Task: estimate the HSE result for the (Mo_In–Si_In) defect complex in c-In2O3 (charge +2, spin 1, on the In site with 6 O at a mean 2.19 Å and the In site with 6 O at a mean 2.19 Å, about C1 symmetry, nucleus: In with 6 O at 2.11 to 2.35 Å, 3.42 Å from the atom with the most spin) (remark: the isotropic part lacks core polarization).
Answer: ¹¹⁵In HFC tensor principal value closest to zero 74.5 MHz, intermediate-magnitude principal value of the ¹¹⁵In hyperfine tensor 74.6 MHz and principal ¹¹⁵In hyperfine coupling constant of largest magnitude 79.5 MHz